At the DFT (r2SCAN) level, Al solute at the (10-11)[1-210] STGB in hcp Ru (1.52 solutes per nm² of boundary) (remark: this method missed its lab check) shows a minimum segregation energy over all sites, relative to the most stable bulk Ru site (negative if bound) of -0.51 eV.